| Formula | Space group | Case | Functional | Result |
|---|---|---|---|---|
| AcH2 | Fm-3m | neutral Ac vacancy, 48-atom cell, H-rich | DFT (PBEsol) | formation energy E_f 1.48 eV |
| tetragonal AlTi₄Si₃ | #139 | - | DFT (PBE) | average DOS within approximately ±0.4 eV of the Fermi level 0.640 states/eV per atom |